crystal; symmetry; functional; average volume per atom [Å3/atom]
Na2NbSe3; P-1; r2SCAN+rVV10; 22.5
Sr3BiO5; P1; r2SCAN; 17.2
Sc2Ir; Fd-3m; r2SCAN; 19.2
SmCo2Be2; I4/mmm; r2SCAN; 13.6
Bi2ZrO5; P2; r2SCAN+rVV10; 15.2
BaHf15O31; P1; r2SCAN; 12.0
Ga2Te; C2/m; r2SCAN+rVV10; 26.9
NaSrCd2GeBi; P-3m1; r2SCAN+rVV10; 26.3